rev-vdW-DF2 run on SiClF adsorbed on Si-terminated C54-TiSi2(111) finished: shortest bond from adsorbate Si to surface Ti = 2.48 Å, shortest bond from adsorbate Si to surface Si = 2.57 Å, F-Si bond length within the adsorbate = 1.62 Å, Si-Cl bond length within the adsorbate = 2.09 Å